| formula | symmetry | method | calculated E<sub>g</sub> [eV] |
|---|---|---|---|
| In<sub>3</sub>Ga<sub>4</sub>NAs<sub>6</sub> | Cm, no. 8 | TASK | 0.22 |